Calculated properties

At the HSE06 on r2SCAN geometries level, an O atom (bonded to 2 In and 2 Ga at 1.84 to 2.44 Å) in amorphous InGaZnO4 of low density (5.24 g/cm³) (defect-free, quenched sample 8) (remark: such values missed their lab check; a learned potential made the glass) shows a C_Q (e²qQ/h) of ¹⁷O of 3.84 MHz.